crystal & case & theory & shortest Zn-Mo distance from the solute [Å] & Bader charge of the Zn solute [e] & Voronoi volume of the Zn solute [Å³] \\
\hline
zinc at the [11̄0] tilt Σ3 (111) symmetric coincidence-site-lattice grain boundary in BCC Mo & most stable site, one solute atom per 0.69 nm² & r2SCAN meta-GGA & 2.46 & -0.47 & 15.1 \\